Simulation summary

Q: What does r²SCAN+rVV10 give for the reaction SiH4(g) + H* → SiH3* + H2(g) (exchange with a surface group; the molecule's Si atom gives one of its own H atoms to the leaving group, and takes the surface's) at a surface Si atom that is rebonded to a step on H-covered Si(001)-2×1 with rebonded SB steps (4.73 nm² cell)?
A: The Si–Si distance for the bond formed in the reaction, in the product is 2.33 Å and the d(Si-H) of the new bond, product is 1.49 Å.